First-principles data

an extra Zn atom in hydrogenated amorphous silicon carbonitride (SiCN:H) with 21% H, charge +2, mean over cells' lowest sites by r²SCAN (remark: this method missed its lab check; the glass is a bond-switching model; the guest binds to a flaw of the glass in some cells) → distance from Zn to its nearest atom 1.92 Å
AlSb (F-43m), La on Al's site by HSE06 → only stable charge 0.00 e
gas-phase reaction Si(OMe)4 + H2S → Si(OMe)3(SH) + MeOH by transition-state theory on ωB97M(2)//PBE0-D3(BJ) (remark: not checked against measurements; the barrier from the reactants' complex may be much higher) → log10 of the rate per molecule in s⁻¹ under 100 Pa of the co-reactant (200 °C) -12.8, log10 of the rate per molecule in s⁻¹ under 100 Pa of the co-reactant (300 °C) -10.2, log10 of the rate per molecule in s⁻¹ under 100 Pa of the co-reactant (400 °C) -8.3
zinc-blende GaAs (F-43m), interstitial Si, charge +2 by r²SCAN + T-matrix (remark: not checked against measurements; the defect's scattering is probably a little low; a weak resonance can come from the cell's size) → resonant phonon-scattering frequency 3.7 THz